DFT results

At the r2SCAN meta-GGA level, MnGeSi$_2$N$_5$ (space group P2$_1$/m) shows a formation energy per atom of -0.80 eV/atom.
At the HSE06 hybrid DFT level, ScV$_2$O$_6$ (space group Cm) shows a calculated direct gap E$_g$^dir of 2.15 eV, a crystallographic density D$_x$ of 3.29 g/cm3 and an energy above the convex hull of competing phases of 27 meV per atom.